Compound	Space group	System	Functional	Remark	Vibrational frequency in the harmonic approximation [cm^-1]
SiO2(101) (α-cristobalite, 4.9 single silanols/nm²)	-	band of the O-H stretch of weakly hydrogen-bonded OH bonded to Si (one mode per cell) at the reacting site before the step O-MoCl4* + H2S → O-MoCl3(SH)* + HCl (earlier: MoCl5 binds at O-H and loses Cl as HCl), 1.6 nm² cell	rev-vdW-DF2	such values missed their lab check in r2SCAN+rVV10	3538
adsorbate-free Si(001)-(2x1)	-	band of the skeletal bend at C bonded to four Si (mixed with the motion of the slab's own bonds; symmetric Si-C stretch of C bonded to four Si; one mode per cell) at the reacting site after the step Si2H6(g) → Si2H5* + H* (at the two atoms of one dimer (bare Si and bare C)), 2.4 nm² cell	PBEsol	the product may have lower forms	589
HfO2(-111) (monoclinic, hydroxylated, terminal OH 2.3/nm², bridging OH 2.3/nm²)	-	band of the Hf-O stretch of OH bonded to Hf (one mode per cell) at the reacting site before the step O-H* + Si2Cl6 → O-Si(SiCl3)Cl2* + HCl (SiCl3 = trichlorosilyl), 1.3 nm² cell	PBEsol	such values missed their lab check in r2SCAN+rVV10; less sure, as it couples to atoms that were held	513
Ir(111) with 0.25 ML of O in fcc hollows, (2×2)	-	band of the bend of IrH bonded to 9 Ir (the higher in wavenumber of 2 such; one mode per cell) at the reacting site after the step Pt(MeCp)Me3 → C9H15Pt* + H* (Pt(MeCp)Me3 dissociates at a C-H bond of the ring's methyl), 1.0 nm² cell	PBEsol	such values missed their lab check in r2SCAN+rVV10; the product may have lower forms	495
β-Si3N4(0001) with 6.0 NH2 and 6.0 NH per nm²	-	gain peak (mostly the bend of NH bonded to two Si) in the infrared difference spectrum (after less before, reacting groups only, field normal to the surface, 20 cm-1 line width) of the step Mo(CO)6 → Mo(CO)5* + CO, 1.5 nm² cell	r²SCAN+rVV10	such values missed their lab check in r2SCAN+rVV10; the product may have lower forms	1161
wurtzite gallium nitride	P6_3mc	magnesium–lithium defect pair (MgGa–LiGa), charge -1, C1 but nearly Cs symmetry, local vibrational mode: the 3rd highest of 5, mostly of atoms other than the defect's Li, in a phonon gap	PBEsol at r²SCAN's lattice	its lab check passed, but had no case like this	423